Simulation summary

With r²SCAN with semicore states, we obtain for an O atom (bonded to 4 Ga at 1.83 to 2.31 Å) in Ga₂O₃ in the amorphous state (defect-free, quenched sample 5) (remark: such values missed their lab check; a learned potential made the glass) a quadrupole coupling C_Q of ¹⁷O of -3.31 MHz.
Calculations on a Si vacancy near the interface of SiO2 on 4H-SiC(11-20) (0.7 Å into the 4H-SiC from interface 1, at a site bonded to 3 C + 1 O) with TASK (remark: one site in one model; a metastable level in HSE06; the defect moves or rebonds away from this site; includes a wider rearrangement of the stack; the same calculation in HSE06 missed its lab check) yield a transition level above valence band of 4H-SiC (+1/0) of 2.89 eV.
With r²SCAN+rVV10, we obtain for the reaction MeOH → OMe* + H* (dissociative adsorption) on GaN(10-10) surface, no adsorbates or surface termination groups (0.99 nm² cell) a zero-point correction to the adsorption energy before reaction of 0.08 eV and a zero-point correction to the reaction energy (from the separated reactants to the product) of 0.04 eV.
Calculations on the reaction PH3(g) → PH2* + H* (dissociative adsorption; PH2 goes to the Al adatom and H to the N rest atom) at an adatom and the nearest rest atom (bare Al and bare N) on clean AlN(000-1)-2×2 with Al adatoms (1.00 nm² cell) with r²SCAN+rVV10 (remark: not checked against measurements) yield an adsorption energy before reaction (negative if bound) of -1.18 eV and a reaction energy (from the separated reactants to the product) of -3.02 eV.
Calculations on V_O + H near the interface of m-HfO₂(001) on amorphous SiO₂ (2.0 Å into the amorphous SiO2 from interface 1) with HSE06 hybrid DFT (remark: one site in one model) yield a net spin moment (charge state -1) of 0.00 μB, a length of the H atom's shortest bond, to Si (charge state -1) of 1.446 Å and an intrinsic atomic orbital (IAO) charge of the H atom (charge state -1) of -0.18 e.
With HSE06 hybrid DFT, we obtain for platinum replacing indium in cubic indium(III) phosphide (space group F-43m) (charge +1, spin 1, about Cs symmetry, nucleus: In with 4 P at 2.55 to 2.60 Å, 4.15 Å from the atom with the most spin, mean of 2 alike) (remark: the ground state is unsure) a net spin on the atom (in its Voronoi cell) of 0.020 electrons, a net s spin on the atom (in its PAW sphere) of 0.002 electrons, a net p spin on the atom (in its PAW sphere) of 0.013 electrons and a net d spin on the atom (in its PAW sphere) of 0.007 electrons.
With transition-state theory on RPBE with r²SCAN+rVV10's prefactor, we obtain for a single Ta adatom on Pt(100) (remark: the same calculation in r2SCAN+rVV10 missed its lab check on barriers; the adatom is metastable, as it's lower once it enters or rearranges the surface; the prefactor is assumed, and may be tenfold off; only a scale, as the barrier is under 3 kT) a rate per path of exchange with a surface atom (25 °C) of 4.5e+11 s⁻¹, a rate per path of exchange with a surface atom (100 °C) of 6.4e+11 s⁻¹, a rate per path of exchange with a surface atom (250 °C) of 9.7e+11 s⁻¹ and a rate per path of exchange with a surface atom (400 °C) of 1.2e+12 s⁻¹.
Calculations on the gas-phase protolysis TaH3Cp2 + CH3OH → TaH3(CH3O)Cp + CpH with PBE0-D3(BJ)//ωB97X-D3(BJ) (remark: the same calculation in ωB97M-V missed its lab check on activation energies) yield an activation enthalpy at 298 K (from separated reactants, singlet path) of 131.8 kJ/mol.
With HSE06 hybrid DFT, we obtain for interstitial rhodium in 4H-carborundum (space group P6₃mc) (4H polytype, charge +1, spin 1, about C3v symmetry, nucleus: Rh with 6 Si at 2.17 to 2.58 Å and 6 C at 2.18 to 2.33 Å, part of the defect and with the most spin) (remark: transition-metal guests' couplings missed their lab check; the ground state is unsure; the orbital term is left out, and may be large) a principal ¹⁰³Rh hyperfine value (smallest in size) of 47.0 MHz, a principal ¹⁰³Rh hyperfine value (middle in size) of 47.0 MHz, a principal ¹⁰³Rh hyperfine value (largest in size) of 48.4 MHz and a core-polarization part of the isotropic ¹⁰³Rh hyperfine coupling of 12.1 MHz.
Calculations on the surface reaction Ni(CH₂CHCH₂)₂(ad) → Ni(CH₂CHCH₂)(ad) + CH₂CHCH₂(ad) on Si-terminated NiSi₂(111) after deposition of 15.6 Si atoms/nm² (1.15 nm² cell) with rev-vdW-DF2 (remark: this method missed its lab check on clean surfaces' barriers) yield an activation barrier from the adsorbed reactant of 0.13 eV, an energy of the transition state relative to the gas-phase reactant of -1.85 eV and an energy of the transition state less that on the clean surface, both relative to the gas of 0.89 eV.
With r2SCAN meta-GGA, we obtain for a complex of platinum on a lattice site and boron on a lattice site in diamond cubic elemental silicon (space group Fd-3m) (net spin 0 μB at charge +1 and 1 μB at charge 0) (remark: this method missed its lab check) a transition level above valence band (+1/0) of 0.15 eV and a transition level below conduction band (+1/0) of 0.62 eV.
Calculations on a 6-atom In cluster on the β-Si₃N₄(10-10) surface terminated by 4.5 NH₂ and 4.5 NH per nm² (lowest form found, unreacted with the surface) with r²SCAN+rVV10 (remark: this method missed its lab check) yield a binding energy per atom against isolated adatoms (positive if bound) of 0.99 eV, an energy to detach one atom as an isolated adatom of 1.50 eV, a binding energy per atom against free atoms (positive if bound) of 1.88 eV, an energy to split into adsorbed clusters of 4 and 2 atoms of 1.51 eV and an energy to split into adsorbed clusters of 3 and 3 atoms of 1.90 eV.
With ωB97M-V//r²SCAN+rVV10, we obtain for the etch step CH2F2(g) → CH2F (on 1 Hf and 1 O) + F (on 2 Hf), with the surface's Hf-O parted (CH2F2 breaking its C-F bond) on clean monoclinic HfO₂(001) surface (1.06 nm² cell) (remark: not checked against measurements; the surface is metastable, as it has a lower form) an activation barrier (from the adsorbed state) of 1.16 eV, a transition-state energy (relative to the separated reactants) of 0.34 eV and a reverse barrier of 3.84 eV.
With r2SCAN meta-GGA, we obtain for (111) cleavage with As replacing Ir atoms at the fracture plane in iridium (space group Fm-3m) (3.91 As per nm² or 1 per 4 primitive cells of the plane, neutral cell, cut between atomic planes 2.22 Å apart) a rigid separation energy (rigidly separated, far apart) of 4.191 J/m².
With rev-vdW-DF2//r²SCAN+rVV10, we obtain for the reaction O-Ta(NtBu)(NMe2)2* + NH3 → O-Ta(NtBu)(NH2)(NMe2)* + HNMe2 (co-reactant's ligand exchange; following O-H* + Ta(NtBu)(NMe2)3 → O-Ta(NtBu)(NMe2)2* + HNMe2; the grafted Ta is bonded to one O of the surface) on α-cristobalite SiO₂(101) surface with 4.9 single silanol groups/nm² (1.63 nm² cell) (remark: r2SCAN+rVV10 missed its lab check on barriers; a lower path may exist) an activation barrier (from the adsorbed state) of 0.91 eV, a transition-state energy (relative to the separated reactants) of 0.26 eV, a reverse barrier (from the adsorbed products) of 0.62 eV and an overall barrier (largest rise from any state to a later one, desorption included) of 0.91 eV.
With ωB97M-V/SMD//B3LYP-D4, we obtain for Si–N bond rupture upon HF attack on the silicon nitride model compound SiF₃-NHSiH₃ in aqueous media (4 further explicit waters, etchant at 1 mol/L, associative path) (remark: this method missed its lab check; ωB97M-V's Si-N barriers are far below those from measured etch rates) a gas-phase electronic part of the Gibbs energy barrier at 25 °C of 85.8 kJ/mol, a continuum solvation part of the Gibbs energy barrier at 25 °C of -29.2 kJ/mol, a zero-point part of the Gibbs energy barrier at 25 °C of -8.4 kJ/mol, a thermal enthalpy part of the Gibbs energy barrier at 25 °C of 0.1 kJ/mol and an entropic (-TΔS) part of the Gibbs energy barrier at 25 °C of -2.4 kJ/mol.
Calculations on an O atom (bonded to 2 Ga and 1 Zn; 2.02 Å from the defect) at an O vacancy holding two H (charge +2; as one H on metal and a hydroxyl; the missing O was bonded to 2 Ga and 1 Zn; nearest metals Ga at 1.9 Å, Ga at 1.9 Å, Ga at 3.5 Å, Zn at 3.8 Å and Ga at 3.8 Å) in amorphous gallium-zinc oxide (1:1 Ga:Zn) with r2SCAN meta-GGA (remark: not checked against measurements; a learned potential made the glass; includes a lasting rearrangement of the glass; without the cell's charged background, about 0.2 eV higher per unit of positive charge; with the core hole its sign may differ) yield an initial-state O 1s binding-energy shift (relative to its element's mean in the defect-free film) of 0.31 eV and an initial-state O 1s binding-energy shift (relative to the same atom without the defect) of 0.39 eV.
Calculations on the silicon nitride wet-etch step in which aqueous F⁻ with NH₄⁺ breaks the Si-N bond of the model cluster Si(NH₂)₂(OH)-N(SiH₃)₂ (3 further explicit waters, etchant at 1 mol/L, its parts already together, an alternative to the lowest path found, associative path) with ωB97M-V/C-PCM//B3LYP-D4 (remark: this method missed its lab check; ωB97M-V's Si-N barriers are far below those from measured etch rates) yield a Gibbs energy barrier at 25 °C (largest rise from the reactants or any minimum reached first) of 90.7 kJ/mol.
Calculations on Ru substituting for Co at the coincidence interface of Si-terminated CoSi2(111) with Ta-terminated WC-type TaN(0001) (one solute atom per 0.86 nm², matched at 7:12 surface cells, rotated by 10.9°, TaN strained by -2.2% and -2.2%) with RPBE (remark: the same calculation in r2SCAN missed its lab check; an idealized interface, with no sites tried inside the TaN; the conductor would break within itself first) yield a Rice-Wang change in the work of separation per solute atom (negative if embrittling) (solute on the TaN fracture surface) of 1.40 eV.
With HSE06-D3(BJ)//r²SCAN+rVV10, we obtain for the ligand transfer Cl* + CF3COOH → CF3COO* + HCl, which hands CF3COO to a top Mg atom (originally bonded to 5 Cl) on (10-14) facet of MgCl₂ (1.56 nm² cell) (remark: not checked against measurements) an adsorption energy before reaction (negative if bound) of -0.98 eV, a reaction energy (from the separated reactants to the separated products) of -0.04 eV, a reaction energy (from the separated reactants to the adsorbed products, before desorption) of -0.36 eV, a desorption energy of the gaseous product of 0.33 eV and a reaction energy (from the separated reactants to the separated products, in the surface's lowest form found) of -0.01 eV.
With rev-vdW-DF2, we obtain for N on one Ti site 4.2 Å below the TiN(100) surface (N relaxes off the site) (remark: run without spin, though it may be magnetic) a distance from N to the nearest Ti of 2.13 Å.
Calculations on an In atom (bonded to 4 O; 3.96 Å from the defect) at an O vacancy (charge +2; the missing O was bonded to 1 In, 1 Ga and 1 Zn; nearest metals Zn at 1.8 Å, In at 2.3 Å, Ga at 2.5 Å, Ga at 3.5 Å and In at 4.0 Å) in a-InGaZnO₄ at a low density of 5.24 g/cm³ with r2SCAN meta-GGA (remark: such values missed their lab check, which had only other elements; a learned potential made the glass; includes a lasting rearrangement of the glass) yield a quadrupole coupling C_Q of ¹¹⁵In of -147 MHz and a field-gradient asymmetry η of 0.35.
With CCSD(T)//ωB97X-D3(BJ), we obtain for the protonolysis reaction MoF₅(g) + H₂O₂(g) → Mo(OOH)F₄(g) + HF(g) (remark: the same calculation in ωB97M-V missed its lab check on activation energies; its basis overbinds saddles with such heavy atoms, so the barrier is probably too low) an activation enthalpy at 298 K (from separated reactants, doublet path) of -9.6 kJ/mol.
Calculations on palladium in place of an tantalum atom in amorphous Ta₄N (mean over sites) with PBEsol on r²SCAN geometries (remark: not checked against measurements; a learned potential made the glass) yield a substitution energy (against bulk Pd and bulk Ta) of 0.36 eV.